{"compound": "(001) CuCl2", "system": "reaction Cu(CH3COO)* + Cl* → Cu vacancy + CuCl(CH3COO)(g) at a top Cu atom (originally bonded to 4 Cl), 1.67 nm^2 surface supercell", "method": "r2SCAN+rVV10", "remark": "not checked against measurements; a lower magnetic state may exist", "E_des of the etch product [eV]": 3.01}
{"compound": "fluorinated α-Al2O3(0001), with 10.2 F per nm²", "system": "reaction Al(CH3CN)2* + 3 F* → Al vacancy + AlF3(CH3CN)2(g) at a top Al atom (originally bonded to 3 F and 3 O), in a rebuilt form of the surface, 1.37 nm² cell", "method": "rev-vdW-DF2//r2SCAN+rVV10", "remark": "not checked against measurements; a state may be metastable; the surface has many rebuilt forms, and lower ones may exist", "E_des of the etch product [eV]": 5.14}
{"compound": "(-111) HfF4", "system": "reaction Hf(CH3)2* + 2 F* → Hf vacancy + HfF2(CH3)2(g) at a top Hf atom (originally bonded to 6 F), 1.78 nm^2 surface supercell", "method": "RPBE//r2SCAN+rVV10", "remark": "not checked against measurements", "E_des of the etch product [eV]": 0.84}
{"compound": "GaF3(01-12) surface at a six-coordinate site", "system": "reaction Ga(acac)3* → Ga vacancy + Ga(acac)3(g) at a top Ga atom (originally bonded to 6 F), 2.01 nm^2 surface supercell", "method": "ωB97M-V//r2SCAN+rVV10", "remark": "not checked against measurements; a state may be metastable", "E_des of the etch product [eV]": 3.78}